| crystal | symmetry | case | functional | remark | result |
|---|---|---|---|---|---|
| BH3* → BH2* + H* on Ir(211) precovered with 3.7 B/nm² | - | surface cell area 1.09 nm² | harmonic transition-state theory on rev-vdW-DF2 | this method missed its lab check on clean surfaces' barriers; a bond is so stretched that an adsorbate may be little more than its pieces; an adsorbed state may be short-lived; no saddle was found on the path | log10 of the rate constant of the forward reaction in s⁻¹ at 200 °C 10.1; log10 of the rate constant of the forward reaction in s⁻¹ at 300 °C 10.6; log10 of the rate constant of the forward reaction in s⁻¹ at 400 °C 11.0 |
| a-In–Ga–Zn–O with cation ratio In:Ga:Zn = 2:1:2 | - | 11 O atoms (those within 4 Å of the defect) at an O vacancy (charge 0; the missing O was bonded to 2 In, 1 Ga and 1 Zn; nearest metals Zn at 1.5 Å, Ga at 1.6 Å, In at 2.7 Å, In at 2.7 Å and Zn at 3.2 Å) | r²SCAN | not checked against measurements; a learned potential made the glass | average defect-induced change in the initial-state O 1s binding energy of the same atoms 0.00 eV |
| N vacancy with added H near the Al2O3/Al0.25Ga0.75N(0001) interface | - | at a depth of 1.5 Å in Al0.25Ga0.75N, measured from interface 1 between its Ga face (0001) and Al2O3 | HISS | one site in one model; a metastable level in HSE06; includes a wider rearrangement of the stack; the same calculation in HSE06 missed its lab check | Et − Ev (+1/0), Al0.25Ga0.75N 2.42 eV |
| alpha-Al2O3 | R-3c | Li on Al's site, charge -1, spin 1/2, about C1 symmetry, nucleus: O with 4 Al at 1.87 to 2.01 Å, 2.49 Å from the atom with the most spin | r2SCAN on HSE06 geometries | - | nuclear quadrupole coupling constant of ¹⁷O -0.97 MHz; net unpaired spin inside the atomic Voronoi polyhedron 0.130 electrons |
| a-GeS2 | - | one Kr atom, at one cell's bottleneck, in a ring of 12 Ge and 12 S atoms, centred 2.74 Å from the nearest atom of the undisturbed glass, closest contact Kr to S 3.21 Å | r2SCAN on r2SCAN+rVV10 geometries | not checked against measurements; a learned potential made the glass | permeation barrier (highest point on the lowest-barrier path through the glass, relative to the free gas) 0.57 eV; activation energy for diffusion, from the most stable site to the top of the easiest path through the glass 0.67 eV |
| SiH3(NMe2) adsorbed on hydroxylated monoclinic ZrO2(-111), with 2.3 terminal OH, 2.3 bridging OH and 2.3 H2O per nm² | - | coverage 0.75 per nm², intact | HSE06-D3//r2SCAN+rVV10 | not checked against measurements | binding energy to the surface (negative if bound) -1.22 eV |
| interstitial H atom close to the interface between Al2O3 and 4H-SiC(0001) | - | 2.4 Å past interface 2 into amorphous Al2O3 on the 4H-SiC(000-1) C face, bonds to 1 O when charged +1, to 2 Al when charged -1 | HSE06 | one site in one model; the H stays a proton, with its electrons on the stack's own atoms; this method missed its lab check | one third of the trace of the 27Al hyperfine tensor A, atom with the most spin, charge state 0 422.3 MHz |
| one N2 molecule on isolated monolayer h-BN perforated by a ten-atom, two-ring pore with 8 edge atoms each passivated by one H | - | the relaxed defect's two sides differ, and one is called the upper, in its physisorption well on the upper side on the way in | r2SCAN+rVV10 | - | nitrogen-nitrogen bond length in the molecule 1.099 Å; largest shift in position of a sheet atom 0.24 Å; total spin magnetic moment 0.00 μ_B |